Calculated properties

[RPBE] HfZr2N3 in P-3m1, No. 164, -1% biaxial strain in the (0001) plane: average DOS within approximately ±0.2 eV of the Fermi level = 0.290 states/eV per atom
[PBE] AuAg2In in P3m1, No. 156, +2.4% biaxial strain in the (11-20) plane: atomic volume = 20 Å^3/atom
[PET-MAD-S 1.6 (machine-learned potential)] In2Ga3N5 in R3m, No. 160: G_Hill = 77.59 GPa, Young's modulus E in the Hill approximation = 200.9 GPa, elastic stiffness constant C11 = 285.0 GPa, elastic stiffness constant C12 = 103.9 GPa, elastic stiffness constant C13 = 85.44 GPa, elastic stiffness constant C33 = 351.1 GPa
[revPBE] In2AlAs3 in Imm2, No. 44, on the lattice of In2AlP3: calculated bandgap = 1.1 eV
[HSE06@PBE] MoSeTe in P-6m2, No. 187: calculated bandgap = 1.0 eV
[PBE] Cu2MgSnS4 in P-3m1, at 4 GPa: unit-cell edge length a = 3.743 angstrom, cell length c = 14.03 angstrom, D_calc = 3.888 g cm⁻³, mean nearest-neighbour (NN) spacing = 2.215 angstrom, d_min(Sn–first shell) = 2.622 angstrom, longest Sn–neighbour distance in the first coordination sphere = 2.622 angstrom
[PBE] AuCl, isolated sheet: reciprocal of the direction-averaged inverse hole effective mass = 0.566 mₑ, average in-plane Young's modulus of the sheet = 6.18 N/m
[LDA] InGaAl4As6 in C222, No. 21, -1.2% biaxial strain in the (001) plane: calculated min. direct gap = 1.104 eV